Formula & Case & Method & Remark & TS energy vs. gas-phase reactant [eV] \\
\hline
reaction Ru(dmpd)2* → Ru(dmpd)* + dmpd* on Ru(10-11) & dmpd: 2,4-dimethylpentadienyl & RPBE//rev-vdW-DF2 & the path may rise further; only an estimate, as no saddle converged & 1.02 \\
dissociation of adsorbed N$_{2}$H$_{4}$ into 2 adsorbed NH$_{2}$ on Mo(110) with 7.1 preadsorbed CO per nm² & surface cell area 1.12 nm² & optB88-vdW//rev-vdW-DF2 & the same calculation in rev-vdW-DF2 missed its lab check on clean surfaces' barriers; any barrier to entering the layer is left out & -1.78 \\
reaction Rh(EtCp)(CO)2* → Rh(CO)2* + (EtCp)* on Rh(111) precovered with 7.6 CO per nm² & surface cell area 1.57 nm² & RPBE//rev-vdW-DF2 & any barrier to entering the layer is left out; only an estimate, as no saddle converged & 1.85 \\
elementary step CH$_{3}$OH* → CH$_{3}$O* + H* on CH$_{2}$CHCH$_{2}$-covered Ir(111) with 2.9 preadsorbed CH$_{2}$CHCH$_{2}$ per nm² & surface cell area 1.03 nm² & RPBE//rev-vdW-DF2 & any barrier to entering the layer is left out & 1.09 \\